First-principles data

[DFT-r2SCAN] orthorhombic SrCu3InO4 (Ama2): formation enthalpy = -1.20 eV/atom
[PET-OMat-S (machine-learned potential)] hexagonal Nb2RuCu3 (P63/mmc): c44 = 64.42 GPa, Hill-averaged Poisson ratio = 0.355, speed of sound (longitudinal, polycrystalline) = 5.316 km s⁻¹, aggregate shear-wave velocity V_S = 2.521 km s⁻¹, Debye temperature Θ_D from the average sound velocity = 348.3 K
[WC] Sc4S (Cmce): density of states within about 0.2 eV of the Fermi energy = 1.362 states/eV per atom
[DFT-r2SCAN] rhombohedral W5Al2C3 (R-3m): density of states within about 0.2 eV of the Fermi energy = 0.604 states/eV per atom